DFT results

PBEsol gives the S_Cl defect in a sheet of TeAsCl (1 of 12 replaced) a substitution energy of 1.65 eV. HSE06 gives the Zr_V defect in tetragonal Sc₂VRh₅B₂ (scandium vanadium rhodium boride) (space group P4/mbm) (1 of 4 replaced) (remark: doubtful: the cell isn't fully relaxed) a substitution energy of -0.61 eV. r2SCAN predicts that the Pb_Zn defect in ilmenite-type ZnGeO₃ (space group R3̄) (1 of 8 replaced) has a substitution energy of 2.90 eV. r2SCAN predicts that the As_P defect (next to 2 Al, 1 Ga and 1 P) in monoclinic ordered Ga₀.₅Al₀.₅P (space group C2/m) (1 of 16 replaced) has a substitution energy of 0.25 eV. optB88-vdW gives the Bi_Sn defect in hexagonal intermetallic MgLaSn (space group P6₃/mmc) (1 of 12 replaced) (remark: doubtful: it includes the strain energy of another functional's geometry) a substitution energy of -0.01 eV. SevenNet-0 (machine-learned potential) predicts that the As_Te defect (site 2 of 2) in monoclinic Cu₂CdSnSTe₃ (space group Cm) (1 of 12 replaced) has a substitution energy of 0.62 eV. HSE06 predicts that the Si_Al defect in tetragonal intermetallic Pt₂CuAl (space group P4/mmm) (1 of 8 replaced) has a substitution energy of 1.22 eV. PBEsol gives the Sb_Sn defect (4-fold site) in tetragonal intermetallic Sr₂Zn₄GaSn₃ (space group P4̄m2) (1 of 12 replaced) a substitution energy of 0.03 eV. r2SCAN+rVV10 predicts that the Ti_Sc defect in monoclinic Li₂ScMnS₄ (lithium scandium manganese sulfide) (space group P2/m) (1 of 4 replaced) (remark: doubtful: it includes the strain energy of another functional's geometry) has a substitution energy of 1.05 eV. r2SCAN+SOC predicts that the Cd_Zn defect in tetragonal intermetallic Y₃Zn (space group P4/mmm) (1 of 8 replaced) (remark: doubtful: it includes the strain energy of another functional's geometry) has a substitution energy of 0.12 eV. PET-OMat-S (machine-learned potential) predicts that Si substituting for Al (10-fold site) in ScV4Al8 (space group I4/mmm) (1 in 16) has a substitution energy of -0.44 eV. HSE06 gives the As_Ge defect (site 5 of 6) in triclinic ordered Sn₀.₃₁₂₅Ge₀.₃₇₅Si₀.₃₁₂₅ (space group P1) (1 of 12 replaced) (remark: doubtful: it includes the strain energy of another functional's geometry) a substitution energy of 0.45 eV. r2SCAN gives the Zn_In defect in hexagonal InVSe₂ (indium vanadium selenide) (space group P6̄m2) (1 of 9 replaced) a substitution energy of 0.73 eV. LDA gives the Bi_Sb defect in orthorhombic AuSb (gold antimonide) (space group Pnma) (1 of 16 replaced) (remark: doubtful: it includes the strain energy of another functional's geometry) a substitution energy of 0.03 eV. r2SCAN gives Pb substituting for Cu in SrYCuSe3 (space group Cmcm) (1 in 6) a substitution energy of 3.10 eV. r2SCAN gives the Al_B defect in orthorhombic Pd₂B (palladium boride) (space group Pnnm) (1 of 8 replaced) a substitution energy of -0.07 eV. HSE06 predicts that the Ge_As defect in orthorhombic Sc₅Co₂As (scandium cobalt arsenide) (space group Fmmm) (1 of 4 replaced) has a substitution energy of 1.07 eV. HSE06+D3(BJ) predicts that the Te_I defect (next to 2 Cd) in tetragonal ordered Cd₀.₅Zn₀.₅I₂ (space group P4̄m2) (1 of 16 replaced) (remark: doubtful: it includes the strain energy of another functional's geometry) has a substitution energy of 2.02 eV. r2SCAN+D3(BJ) gives the O_Se defect (site 2 of 3) in wurtz-stannite Cu₂CdSiSe₄ (1 of 16 replaced) (remark: doubtful: it includes the strain energy of another functional's geometry) a substitution energy of -1.40 eV. r2SCAN predicts that the I_Te defect in tetragonal ZrInTe (zirconium indium telluride) (space group P4/nmm) (1 of 8 replaced) has a substitution energy of 0.40 eV. r2SCAN+SOC predicts that the Sc_Al defect (site 3 of 4) in triclinic GaAl₂N₂P (space group P1) (1 of 8 replaced) (remark: doubtful: it includes the strain energy of another functional's geometry) has a substitution energy of -1.51 eV. OFR2 gives the As_N defect (next to 2 Si and 2 Sn) in rhombohedral Sn₃GeSi₂N₈ (space group R3m) (1 of 16 replaced) (remark: doubtful: it includes the strain energy of another functional's geometry) a substitution energy of 3.21 eV. MS1 gives the Rh_Al defect in Cr3Si-type Nb₃Al (1 of 8 replaced) (remark: doubtful: it includes the strain energy of another functional's geometry) a substitution energy of -0.77 eV. PET-OMAD-S (machine-learned potential) predicts that the Pt_Cu defect in monoclinic AgCu₂O₄ (silver copper oxide) (space group C2/c) (1 of 8 replaced) has a substitution energy of 0.04 eV.